Simulation summary

When an ordered alloy with antimony at a site fraction x = 1/8 on the nitrogen sublattice of aluminium nitride (AlN) [P6_3mc] (wurtzite-type, uncharged Al8N7Sb cell in space group P3m1, [0001] tensile loading with all other stresses relaxed to zero) is calculated with r2SCAN, the [2-1-10] lateral strain at a longitudinal tensile strain of 1% is -0.2 %, the [2-1-10] lateral strain at a longitudinal tensile strain of 2.5% is -0.4 %, the [2-1-10] lateral strain at a longitudinal tensile strain of 5% is -0.8 %, the [2-1-10] lateral strain at a longitudinal tensile strain of 7.5% is -1.2 %, the [2-1-10] lateral strain at a longitudinal tensile strain of 8.8% is -1.3 % and the [2-1-10] lateral strain at a longitudinal tensile strain of 9.4% is -1.4 %.
We ran r2SCAN on an O atom (bonded to 2 In and 1 Ga; 3.08 Å from the defect) at interstitial H (charge -1; as a hydroxyl; nearest metals Zn at 2.4 Å, Ga at 2.6 Å, In at 2.6 Å, In at 2.9 Å and Zn at 3.2 Å) in InGaZnO4 in the amorphous phase (remark: such values missed their lab check; a learned potential made the glass; it may ionize in a larger cell; metals trap two of the electrons, and in HSE06 such forms are almost never as stable as charge +1; includes a lasting rearrangement of the glass) and found that its ¹⁷O NMR quadrupolar coupling parameter C_Q is 3.58 MHz and its quadrupolar asymmetry parameter η_Q is 0.63.
When an isolated system of one neutral boron atom and one neutral niobium atom (pair potential normalized to the Coulomb repulsion of the bare nuclei, lowest electronic state obtained) is calculated with scalar-relativistic r2SCAN (remark: not checked against measurements), the φ(r = 0.9 Å) is 0.0174, the φ(r = 1 Å) is 0.0115, the φ(r = 1.1 Å) is 0.00729, the φ(r = 1.2 Å) is 0.00437, the φ(r = 1.3 Å) is 0.00234 and the φ(r = 1.4 Å) is 0.000886.
We ran r2SCAN+rVV10//rev-vdW-DF2 on Ru(cymene)(chd) adsorbed on Ru(0001) (chd: 1,3-cyclohexadiene, cymene: p-cymene) (remark: the same calculation in rev-vdW-DF2 missed its lab check on binding energies) and found that its G_ads (harmonic), 10 Pa, 200 °C is -0.99 eV, its G_ads (harmonic), 10 Pa, 300 °C is -0.69 eV and its G_ads (harmonic), 10 Pa, 400 °C is -0.39 eV.
We ran RPBE//rev-vdW-DF2 on the reaction Cu(hfac)(vtms)* + O* → Cu(CF3C(O)CC(CF3)O)(vtms)* + OH* on Cu(111) (hfac: hexafluoroacetylacetonate, vtms: vinyltrimethylsilane, SiC5H12) (remark: this method puts whole depositions too far uphill) and found that its reaction energy relative to isolated adsorbed species, without coadsorbate interactions is 0.24 eV.
When the reaction CHOH* → HCO* + H* on Co/Si-terminated CoSi2(110) is calculated with r2SCAN+rVV10//rev-vdW-DF2 (remark: not checked against measurements), the reaction energy relative to isolated adsorbed species, without coadsorbate interactions is -0.45 eV.
We ran HISS on N on O's site in amorphous Ga-Zn oxide (Ga:Zn = 1:5) (at an O site originally bonded to Ga at 1.80 Å, Ga at 1.82 Å, Zn at 1.96 Å) (remark: a learned potential made the glass; not checked against measurements, and a related check on crystals missed; a single hole may be bound too weakly; one site in one model; includes a lasting rearrangement of the glass) and found that its correlation energy U is 1.43 eV.
When the etch reaction SrF2(s) + C2H6(g) → SrF(C2H5)(g) + HF(g) of bulk solid SrF2 [Fm-3m] is calculated with RPBE//r2SCAN+rVV10 (remark: only r2SCAN+rVV10 has a lab check's verdict), the energy change of the overall reaction per etched atom is 6.15 eV.
We ran PBEsol (partly with r2SCAN force constants) + T-matrix and Boltzmann transport on Na on the Ga site in beta-gallia [C2/m] (Ga(oct) site, q = -2, N_def = 1×10²⁶ m⁻³, no scattering by free electrons or holes, cell edges a > c > b) (remark: the same calculation in r2SCAN missed its lab check on dopants that give free carriers; the defect's scattering is probably a little low) and found that its lattice thermal conductivity along the a axis at 300 K is 11.4 W/m·K, its lattice thermal conductivity along the b axis at 300 K is 18.4 W/m·K and its κ_ph (⊥ ab, T = 300 K) is 15.1 W/m·K.
When a Cl atom (bonded to Si, and to Ir of the surface; one of 2 alike) of intact adsorbed SiHCl3 on Ir(111) with a quarter monolayer of O adsorbed at fcc hollows in a (2×2) pattern (adsorbed at a surface density of 0.98 × 10¹⁴ per cm²) is calculated with r2SCAN on r2SCAN+rVV10 geometries (remark: partly dissociated, with a bond stretched by over 18%; at best metastable, as a reacted form is lower), the Q_Bader of Cl (ground state) is -0.51 e, the Bader charge on core-ionised Cl, counting the hole's positive charge is 0.00 e and the adsorbate Bader electron gain in the core-hole state (overstates charge transfer) is 0.60.
We ran r2SCAN on the metal atom (of those within 4 Å) whose 1s level changes most at an O vacancy (charge +2) in amorphous InGaZnO_x (In/Ga/Zn molar ratio 2/1/1) (remark: such values missed their lab check; a learned potential made the glass; some sites aren't minima in HSE06; most sites include a lasting rearrangement of the glass) and found that its magnitude of the ⁶⁷Zn quadrupole coupling constant C_Q, averaged over 9 sites where the metal is Zn is 31.6 MHz, its ⁶⁷Zn C_Q magnitude (min of 9 Zn sites) is 17.5 MHz, its max abs(C_Q) of ⁶⁷Zn over 9 sites where the atom is Zn is 60.6 MHz and its variability (1 SD) in the magnitude of the ⁶⁷Zn QCC (C_Q) across 9 Zn-occupied sites is 15.4 MHz.
We ran r2SCAN+rVV10 on Au_2 on NH-terminated TiN(111), NH filling every site of the next N layer (no reaction with the surface) (remark: this method missed its lab check; an idealized termination) and found that its energy of the heaped or upright form less the flat-lying form is -0.26 eV.
When a ferroelectric Pca2_1 Hf0.5Zr0.5O2(001) film sandwiched between W(110) electrodes under short-circuit conditions (8 cation planes thick, ordered alloy, bcc W strained to fit the film, abrupt single-domain model, polarization counted from cubic fluorite, with 1/2 N added for each outermost cation at its top interface, at the top electrode) is calculated with RPBE on r2SCAN+rVV10 geometries (remark: the same calculation in r2SCAN+rVV10 missed its lab check; includes any change in the interface's bonding), the Φ_n(P away from electrode) − Φ_n(P toward electrode) is -0.05 eV.
When CoCp(CO)2 adsorbed on hydroxylated monoclinic HfO2(-111), with 2.3 terminal OH and 2.3 bridging OH per nm² (molecular adsorption, coverage 0.76 nm⁻²) is calculated with r2SCAN+rVV10 (remark: a bond of the surface opens), the shortest bond from adsorbate Co to surface Hf is 3.10 Å, the shortest bond from adsorbate O to surface Hf is 2.20 Å, the shortest bond from adsorbate C to surface O is 1.34 Å, the largest change in Co-C bond length on adsorption is 0.126 Å, the largest change in C-O bond length on adsorption is 0.124 Å and the largest C-C bond length change upon adsorption is -0.015 Å.
We ran TASK on r2SCAN geometries on SiGe (F-43m) at a substitutional C doping level of 3.7×10²⁰ cm⁻³ (Ge-site dopant fraction x = 1.56%) (ordered alloy, neutral dopants in a periodic supercell, undoped r2SCAN lattice parameters, without SOC) (remark: not checked against measurements) and found that its energy of the L-point electron valley measured from the conduction-band edge, without doping is 0.541 eV and its dopant-induced change in the L-valley offset from the conduction band edge is 0.048 eV.
We ran r2SCAN on gallium monoarsenide (GaAs) [F-43m] (tensile axis ∥ [110], all other σ_ij = 0) and found that its true stress in tension at 15% strain is 11.7 GPa, its true stress in tension at 17.5% strain is 12.6 GPa, its true stress in tension at 20% strain is 13.3 GPa, its true stress in tension at 22.5% strain is 13.6 GPa, its true stress in tension at 25% strain is 13.6 GPa and its true stress in tension at 27.5% strain is 13.6 GPa.
We ran ωB97X-D3(BJ) on gaseous TeHEt⁻ (doublet, in loosely held pieces, anion of: ethylhydridotellurium) and found that its Te Hirshfeld charge is -0.81 e and its integrated spin density on the Te atom (Hirshfeld partitioning) is 0.00.
We ran PBEsol + transition-state theory with r2SCAN vibrations on the nickel monovacancy on the mixed aluminum–nickel termination of CsCl-type NiAl(211) (bulk-terminated surface) (remark: the same calculation in r2SCAN missed its lab check on pure metals' adatoms) and found that its log10 D_defect (cm²/s) at 300 °C, ∥ [01-1] is -16.4, its log10 [δ_sD_s (cm³/s)] along [01-1], 100 °C, stoichiometric compound is -34.3, its log10 [δ_sD_s (cm³/s)] along [01-1], 300 °C, stoichiometric compound is -25.7 and its log10 [δ_sD_s (cm³/s)] along [01-1], 400 °C, stoichiometric compound is -23.3.
When an O vacancy that has trapped two H in amorphous In–Ga–Zn oxide of composition In:Ga:Zn = 5:1:6 (avg. over sites) is calculated with DD-PBE0 + transition-state theory with r2SCAN prefactors (remark: a learned potential made the glass; not checked against measurements; a larger cell would probably lower r2SCAN's barrier at some sites), the log10 rate constant (s⁻¹) for the lowest-barrier conversion of two metal-bound H into one metal-bound H and a hydroxyl, q = 0, T = 100 °C is -3.4, the log10 rate constant (s⁻¹) for the lowest-barrier conversion of two metal-bound H into one metal-bound H and a hydroxyl, q = 0, T = 250 °C is 1.4 and the log10 rate constant (s⁻¹) for the lowest-barrier conversion of two metal-bound H into one metal-bound H and a hydroxyl, q = 0, T = 400 °C is 4.1.
When the uncharged aqueous species [Hf(CH3O3S)(OH)3(H2O)2] (octahedral, singlet, ligand bound by 1 sulfuryl O; ligand, in any protonation state: methanesulfonate) is calculated with ωB97M-V/SMD//B3LYP-D4 with 12 explicit outer waters, the sum of IAO charges on the outer-shell water molecules is -0.09 e.
We ran ωB97M-V//ωB97X-D3(BJ) on the gas-phase dissociative electron attachment e⁻ + Co(MeCp)2 → Co(MeCp) + MeCp⁻ (remark: not checked against measurements) and found that its thermodynamic threshold energy at 0 K is 2.00 eV.
We ran B2GP-PLYP-D3(BJ)//ωB97X-D3(BJ) on gaseous Fe(CO)4(OH2)⁺ (doublet, cation of: aquatetracarbonyliron) and found that its quartet-state electronic energy with respect to the doublet state is 1.01 eV.
When the reaction [C4H9S]* + MoCl5 → Cl* + [C4H9S]MoCl4 at a full inhibitor layer of butanethiol (bound by BuSH + OH* → C4H9S* + H2O; 4.1 per nm²) on amorphous WO3 with 4.1 OH per nm² (a model of tungsten's native oxide) (1.46 nm² cell, gas at 10 Pa) is calculated with transition-state theory on optB88-vdW//r2SCAN+rVV10 (remark: not checked against measurements; a lower path may exist; a structure isn't fully relaxed; an unconfirmed saddle; one patch of a glass that a learned potential made; other bonds change too; with estimated vibrations), the log10 of the back-reaction rate constant in s⁻¹ at 400 °C is 8.5.
When the reaction [C4H10O3P]* + Mo(PhEt)2 → [C4H10O3P]Mo(PhEt)* + PhEt (Mo(PhEt)2 = bis(ethylbenzene)molybdenum) at a full inhibitor layer of butylphosphonic acid (bound by BuPO3H2 → PC4H10O3* + ½ H2; 5.4 per nm²), less one molecule per cell, on bare W(110) surface (1.48 nm² surface unit cell) is calculated with rev-vdW-DF2//r2SCAN+rVV10 (remark: not checked against measurements; from a constrained structure, not a true saddle; the reference layer relaxed to a lower form), the E_TS − E(separated reactants) is 3.11 eV and the transition-state energy relative to the adsorbed state is 3.63 eV.
When In on a lattice site in aluminium (Al) [Fm-3m] is calculated with LAK + defect scattering theory, the specific residual resistivity (dilute limit) is 0.267 μΩ cm per at.%.
When the gas-phase DEA pathway of CuF(OH) with CuF⁻ as the ionic fragment and OH as the neutral fragment is calculated with B2GP-PLYP-D3(BJ)//ωB97X-D3(BJ) (remark: not checked against measurements; the double hybrid and the other functionals disagree), the thermodynamic threshold energy at 0 K is 0.95 eV.
We ran r2SCAN + transition-state theory with a kT/h prefactor on O-vacancy defect near the interface of an amorphous HfO2 film on amorphous In3GaZn2O8 (1.4 Å into the amorphous HfO2 from interface 2, total charge +1, reaction: H in the O vacancy → the vacancy + H on a nearby anion) (remark: one path at one site in one model; not checked against measurements) and found that its base-10 logarithm of the zero-point-corrected forward rate in s⁻¹ at 125 °C is -1.6, its base-10 logarithm of the zero-point-corrected forward rate in s⁻¹ at 400 °C is 4.5, its log10 k_−1 (k_−1 in s⁻¹, reverse step, ZPE-corrected) at 125 °C is 3.3 and its log10 k_−1 (k_−1 in s⁻¹, reverse step, ZPE-corrected) at 400 °C is 7.4.
We ran HSE06 on r2SCAN geometries on an O vacancy holding one H (charge 0; as H on metal; the missing O was bonded to 2 In and 1 Ga; nearest metals Ga at 1.9 Å, In at 2.0 Å, In at 2.3 Å, Ga at 3.3 Å and Zn at 3.4 Å) in amorphous InGaZnO_x (In/Ga/Zn molar ratio 3/2/1) (remark: not checked against measurements; a learned potential made the glass; it may ionize in a larger cell; this form is never the stable one in HSE06) and found that its square root of the second central moment of the full EPR spectrum due to In, Ga and H hyperfine interactions is 128.6 mT, its standard deviation of the full EPR spectrum due to In, Ga and H hyperfine splittings excluding the largest-contributing nucleus is 26.0 mT and its normalized participation ratio of the spin density (~170-atom cell) is 0.028.
When one Zn atom on free-standing monolayer 1H-MoS2 with a vacancy of one Mo and three of its S neighbours (cut from the upper face) (where it lands from below) is calculated with r2SCAN+rVV10 (remark: this method missed its lab check), the signed height from the midplane of the layer, positive above is 0.01 Å.
We ran r2SCAN on interstitial Mn in Ta [Im-3m] (remark: not checked against measurements) and found that its impurity formation energy of Mn with μ_Mn = E_bulk(Mn) is 3.24 eV.
When interstitial N at the Σ5 (310)[001] symmetric tilt grain boundary in L12 Al3Sc (one solute atom per 1.06 nm²) is calculated with PBEsol (remark: not checked against measurements), the Rice-Wang strengthening energy per solute atom (positive = strengthening, negative = embrittling), solute in its most stable site on either fracture surface is -0.12 eV.
We ran HSE06 on r2SCAN geometries on a Ga atom (neighbours O at 1.79, 1.83 and 1.88 Å; nearest metal Zn at 3.03 Å; 1.58 Å from the defect) with the most spin in its sphere at an O vacancy (charge +1; the missing O was bonded to 1 Ga and 3 Zn; nearest metals Ga at 1.6 Å, Zn at 2.0 Å, Zn at 2.2 Å, Zn at 2.3 Å and Zn at 3.2 Å) in amorphous GaZnO_x (Ga/Zn = 1/2) (remark: not checked against measurements; a learned potential made the glass; this method's Ga and In couplings were 30 to 70% too small in two measured radicals; the isotropic part lacks core polarization; this form is never the stable one in HSE06) and found that its Fermi contact term of the ⁶⁹Ga nucleus is 1716 MHz, its smallest-magnitude principal value of the ⁶⁹Ga hyperfine tensor is 1640 MHz, its intermediate-magnitude principal value of the ⁶⁹Ga hyperfine tensor is 1641 MHz and its largest-magnitude principal component of the gallium-69 hyperfine interaction is 1866 MHz.